- monoclinic Hf5C4O (space group C2/m), (201) facet: r2SCAN meta-GGA surface energy 2.12 J m-2
- orthorhombic ordered Mg0.75Zn0.25Se (space group Pmn21), (100) facet: r2SCAN meta-GGA surface energy 0.47 J m-2
- rhombohedral Sc2InS (space group R-3m): r²SCAN+rVV10 particle elongation (Gibbs–Wulff construction) 1.26, flatness of the crystal's equilibrium form 1, relative area of the most exposed facet family in the Wulff construction 91 %, average surface energy of the equilibrium crystal shape 1.04 J m-2, formation energy E_f of 5 nm NPs -1.147 eV atom⁻¹, Wadell sphericity of the Wulff polyhedron 0.83
- cubic Mg2Zn11 (space group Pm-3), (111) facet: r2SCAN meta-GGA surface energy 0.92 J m-2
- rutile GeO2 (space group P42/mnm), (100) surface: r²SCAN+U E_ads (H2O, metal/metalloid ion site) -1.23 eV, E_ads (CO, metal/metalloid ion site) -0.35 eV, adsorption energy difference (CO minus H2O) at a metal or metalloid cation site 0.88 eV
- monoclinic Ag8In8NTe15 (space group C2): HSEsol net magnetic moment μ 0.00 Bohr magnetons per atom
- rhombohedral Ca2RhCu3 (space group R-3m): r2SCAN meta-GGA density 6.15 g/cm3, decomposition energy (negative if stable) -23 meV/atom, cohesion energy 3.81 eV atom⁻¹, density of states at the Fermi level 0.32 per eV per atom
- hexagonal Cu3Pb (space group P63/mmc): r2SCAN meta-GGA formation energy per atom 0.18 eV atom⁻¹
- tetragonal Zr5N4 (space group I4/m), (310) facet: r2SCAN meta-GGA surface energy 1.65 J m-2
- MgAl2Po4 (space group I-4): r²SCAN+rVV10 net magnetic moment μ 0.00 Bohr magnetons per atom
- orthorhombic HfTaSi (space group Fmmm): r2SCAN meta-GGA modulus of rigidity (G) 127 GPa, Young's modulus 309 GPa
- tetragonal Cs2AsCl5 (space group I4mm): HSE06 hybrid DFT calculated minimum direct energy gap 4.32 eV, calculated band gap with SOC 4.07 eV
- NbV2C (space group Cmcm): r2SCAN meta-GGA density 7.25 g/cm3, decomposition energy (negative if stable) 27 meV/atom, cohesion energy 6.27 eV atom⁻¹, density of states at the Fermi level 0.43 per eV per atom
- cubic Zr7Se (space group Fm-3m): r2SCAN meta-GGA formation energy per atom -0.13 eV atom⁻¹
- trigonal RaSr2O3 (space group P-3m1): HSE06 hybrid DFT calculated minimum direct energy gap 3.99 eV
- triclinic ordered Hg0.125Zn1.875SiO4 (space group P1), (121) facet: r2SCAN meta-GGA surface energy 0.79 J m-2